film of orthorhombic ZnSb(001) on rhombohedral Bi₂GeTe₄(0001) / r2SCAN+rVV10 with HSE06 band edges / valence band offset of ZnSb with respect to Bi₂GeTe₄: 0.653 eV
GaN covered by Al₀.₇Si₀.₃ON₀.₄₃ / r²SCAN (remark: a learned potential made the glass) / dielectric film density: 2.69 g cm⁻³ / insulator's high-frequency relative permittivity ε∞: 2.88
cubic Cu(110)/SiC(110) [F4̄3m] junction / r2SCAN+rVV10 (remark: this method failed a lab check: work of separation) / work of separation (WoS): 2.79 J/m^2
film of monoclinic HfZrO₄(001) [ferroelectric hafnia (100)] on tetragonal ZnGa₂S₄(100) / r2SCAN+rVV10 with HSE06 band edges / valence band offset of HfZrO₄ with respect to ZnGa₂S₄: -1.77 eV / conduction band offset of HfZrO₄ with respect to ZnGa₂S₄: 0.380 eV
film of monoclinic LaVO₄(011) on tetragonal CuInS₂(101) / r2SCAN+rVV10 with HSE06 band edges / valence band offset of LaVO₄ with respect to CuInS₂: -3.48 eV / conduction band offset of LaVO₄ with respect to CuInS₂: 0.452 eV
orthorhombic ZrSi₂(010)/orthorhombic Li₂PdO₂(001) junction, fit 2 / r2SCAN+rVV10 / shortest film–substrate distance: 1.96 angstrom / interface dipole barrier: 0.520 eV
cubic Bi₄Si₃O₁₂(100) contacted by cubic Ag(100), fit 4 / r2SCAN+rVV10 with HSE06 band edges (remark: this method failed a lab check: a barrier's change between two metals on one substrate) / Schottky barrier to the conduction band: 1.82 eV / Schottky barrier to the valence band: 3.01 eV
AlAsSb (Sb content 81.25%)/GaSb heterojunction, coherently strained to (001)-oriented GaSb / HSE06 with spin–orbit coupling / conduction band offset of GaSb with respect to AlAs₀.₁₈₇₅Sb₀.₈₁₂₅: -0.318 eV / valence band offset of AlAs₀.₁₈₇₅Sb₀.₈₁₂₅ with respect to GaSb: -0.534 eV / calculated bandgap of AlAs₀.₁₈₇₅Sb₀.₈₁₂₅: 1.44 eV / calculated bandgap of GaSb: 0.589 eV
Pnnm FeAs2(101) on I4mm Pb2ZrTiO6(110) [perovskite (100)] / r2SCAN+rVV10 with HSE06 band edges / valence band offset of FeAs₂ with respect to Pb₂ZrTiO₆: 1.86 eV
cubic Ta(110)/orthorhombic SrGd₂O₄(100) junction, fit 2 / r2SCAN+rVV10 / shortest film–substrate distance: 1.97 angstrom / interface dipole barrier: 2.89 eV
hexagonal Sc₅Si₃(0001)/W(111) [Im3̄m] junction / r2SCAN+rVV10 / work of separation (WoS): 4.64 J/m^2 / shortest film–substrate distance: 2.52 angstrom / contact potential across the interface: -0.0568 eV
P-4m2 InGaP2(100) [zincblende (110)] on Pm-3m SrTiO3(100), fit 4 / r2SCAN+rVV10 / work of separation (WoS): 0.831 J/m^2 / shortest film–substrate distance: 2.24 angstrom / interface dipole barrier: 0.416 eV
tetragonal Ni₄P₂Ti in P4₂/mnm / r²SCAN (remark: the crystal is unstable) / exothermicity of the reaction with Mg(s): 1.22 eV per Mg atom
I-4 BAsO4(100) on F-43m InSb(110) / r2SCAN+rVV10 / work of separation (WoS): 0.423 J/m^2 / shortest film–substrate distance: 2.35 angstrom / interface dipole barrier: 0.0773 eV
TiSi₂(010) [Cmcm]/tetragonal BaWO₄(001) junction / r2SCAN+rVV10 / shortest film–substrate distance: 1.93 angstrom / interface dipole barrier: 0.382 eV
orthorhombic GdGaO₃(110)/hexagonal ZnO(101̄0) junction / r2SCAN+rVV10 / work of separation (WoS): 1.74 J/m^2 / shortest film–substrate distance: 1.95 angstrom / interface dipole barrier: -1.16 eV
RuAl(110) on LiYF4(101) (scheelite structure) / r2SCAN+rVV10 (remark: this method failed a lab check: a work of adhesion's change between two substrates) / interfacial cleavage energy: 0.490 J/m^2 / work of adhesion (lesser of the work of separation and twice the metal surface energy): 0.489 J/m^2 / contact angle: 145 deg
R-3m CdCN2(11-20) on P63/mmc MoTe2(0001) / r2SCAN+rVV10 with HSE06 band edges / valence band offset of CdCN₂ with respect to MoTe₂: -0.171 eV / conduction band offset of CdCN₂ with respect to MoTe₂: 2.22 eV
HfMoN in P4/nmm / r²SCAN / r²SCAN adhesion energy per unit area on aluminum (111): 1.01 J/m^2 / r2SCAN interface energy with Al(111): 1.50 J/m^2 / wetting ratio with the aluminum (111) surface calculated using the r²SCAN meta-GGA: 0.54
film of cubic BaZrO₃(100) on tetragonal ZrO₂(001) / r2SCAN+rVV10 with HSE06 band edges / valence band offset of BaZrO₃ with respect to ZrO₂: 1.69 eV / conduction band offset of BaZrO₃ with respect to ZrO₂: 0.673 eV
Re(0001) deposited on HfO₂(001) (baddeleyite type) / r2SCAN+rVV10 with HSE06 band edges / Schottky barrier to the conduction band: 1.85 eV
film of rhombohedral RbLaO₂(101̄4) on cubic GaP(110) / r2SCAN+rVV10 with HSE06 band edges / valence band offset of RbLaO₂ with respect to GaP: -0.690 eV / conduction band offset of RbLaO₂ with respect to GaP: 1.84 eV
cubic Fe(110)/cubic AlSb(110) junction / r2SCAN+rVV10 / shortest film–substrate distance: 2.41 angstrom / interface dipole barrier: 0.527 eV
tetragonal YVO₄(110) contacted by orthorhombic LaRh(111) / r2SCAN+rVV10 with HSE06 band edges (remark: this method failed a lab check: a barrier's change between two metals on one substrate) / Schottky barrier to the conduction band: 0.314 eV / Schottky barrier to the valence band: 4.14 eV